Computed values

With LAK ΔSCF on r2SCAN geometries, we obtain for an O atom (neighbours Ga at 1.84 Å (which has 4 O), Ga at 1.85 Å (4 O), Zn at 1.99 Å (4 O)) in amorphous In-Ga-Zn-O (In:Ga:Zn = 1:2:1) (sample 1, generated by quenching, no defect introduced) (remark: not checked against measurements; a learned potential made the glass) a core-level O 1s binding-energy shift (relative to its element's mean in the defect-free film) of 0.22 eV.

With hybrid DFT (HSE06), we obtain for fluorine at an interstitial site in baddeleyite-type hafnium oxide (net spin moment: 1 μB for charge 0, 0 μB for charge -1, metastable defect configuration for charge -1) (remark: such values missed their lab check) an emission width at 0 K (electron capture at charge 0) of 0.63 eV.

With r2SCAN+rVV10, we obtain for H2O on clean AlN(10-10) (coverage 1.08 per nm², reacted: split into OH (on Al) and H (on N), 1 O-H bond opened) a shortest bond from adsorbate O to surface Al of 1.72 Å and a shortest bond from adsorbate H to surface N of 1.02 Å.

Calculations on Mo(cyclo[CCHCHCHCH])CpCl2 adsorbed on Mo(110) with optB88-vdW//rev-vdW-DF2 (remark: the same calculation in rev-vdW-DF2 missed its lab check; some starts fell apart, so it may be short-lived) yield a formation energy (against Mo(s), CH4(g), HCl(g) and H2(g)) of 4.48 eV.

With ωB97X-D3(BJ), we obtain for the gas-phase reaction Hf(CH3)2Cp2 + cyclo[OSiH2OSiH2OSiH2] → Hf(OSiH2OSiH2OSiH2CH3)(CH3)Cp2 (second reactant: a molecular model of a siloxane ring of three Si; surface modeled: silica) a Hirshfeld charge on the Hf in the product of 0.58 e and a Hirshfeld charge on the Si at the reaction site in the product of 0.41 e.

Calculations on the reaction Ru(C6H6)(chd) → Ru(C6H6)* + chd (Ru(C6H6)(chd) = (benzene)(1,3-cyclohexadiene)ruthenium) on amorphous Ta2O5 with 4.7 OH per nm² (1.27 nm² cell, gas at 10 Pa) with transition-state theory on HSE06-D3(BJ)//r2SCAN+rVV10 (remark: r2SCAN+rVV10 missed its lab check on sticking probabilities; a lower path may exist; one patch of a glass that a learned potential made; the saddle may be that of another motion; the slab has a lower form; with estimated vibrations) yield a log10 of the net rate per site in s⁻¹, ignoring competing reactions (150 °C) of -15.9, a log10 of the net rate per site in s⁻¹, ignoring competing reactions (250 °C) of -11.4, a log10 of the net rate per site in s⁻¹, ignoring competing reactions (350 °C) of -9.7 and a log10 of the net rate per site in s⁻¹, ignoring competing reactions (450 °C) of -8.6.

With LAK on r2SCAN geometries, we obtain for an O atom (bonded to 1 In and 3 Zn; to 1 In, 1 Ga and 2 Zn without the defect; 2.88 Å from the defect) at an O vacancy holding one H (charge -1; as H on metal; the missing O was bonded to 1 In, 1 Ga and 1 Zn; nearest metals Zn at 1.9 Å, In at 2.2 Å, Ga at 2.4 Å, Ga at 3.0 Å and Ga at 3.4 Å) in amorphous In-Ga-Zn-O (In:Ga:Zn = 2:1:1) (remark: such values missed their lab check; a learned potential made the glass; metals trap two of the electrons, and in HSE06 such forms are almost never as stable as charge +1; includes a lasting rearrangement of the glass) a quadrupole coupling C_Q of ¹⁷O of 3.89 MHz.

Calculations on H at the (21-31) TB in hcp Ru (lowest-energy site, one solute atom per 0.93 nm²) with DFT (r2SCAN) yield a shortest H-Ru distance from the solute of 1.87 Å, a Bader charge of the H solute of -0.21 e and a Voronoi volume of the H solute of 9.8 Å³.